At the RPBE level, a (10-14) slab of NdZnGe [P63/mmc] shows an adsorption energy of O by RPBE of -1.89 eV, an adsorption energy of CO by RPBE of -0.87 eV and an adsorption energy of O less that of CO by RPBE of -1.02 eV.